{"compound": "4H-ZnS", "system": "initial space group P63mc, form 2", "experimental value": "band gap = 3.85 eV (4H)", "method": "HSE06@PBE", "calculated band gap [eV]": 3.2}
{"compound": "Pb2SnTiO6", "space_group": "P4mm", "method": "LDA", "calculated band gap [eV]": 2.1}